Calculated properties

With PBEsol, we obtain for orthorhombic HfO8SnTi2 in Imm2, No. 44 a formation energy referenced to the Immm phases of HfTi3O8 and HfSn3O8 of 16.24 meV atom⁻¹.

Calculations on orthorhombic HfO8Sn2Ti in Imm2, No. 44 with rSCAN (remark: doubtful: it includes the strain energy of another functional's geometry) yield a formation energy referenced to the Immm phases of HfTi3O8 and HfSn3O8 of 23.96 meV atom⁻¹.